{"formula": "LaSnAlTiO6", "sg": "F-43m", "case": "+2% axial strain along [111] at fixed cross-section", "xc": "SCAN", "energy difference ΔE with respect to the unstrained lattice [meV atom⁻¹]": -19.70, "uniaxial stress (tension positive) [GPa]": 1.680}